Simulation summary

KSnF3 (space group R3c) by hybrid DFT (HSE06) → calculated band gap 4.9 eV
spinel CdIn2Se4 by hybrid DFT (HSE06) → calculated band gap 1.1 eV [measured: CdIn2Se4 (α): band gap 1.61 eV (83 K, indirect, unpolarized, photoconductivity)]
RbP (space group P212121) by hybrid DFT (HSE06) → calculated band gap 1.7 eV
K4Li3Be3(BF4)F12 (space group Cc) by r2SCAN+rVV10 → calculated band gap 7.5 eV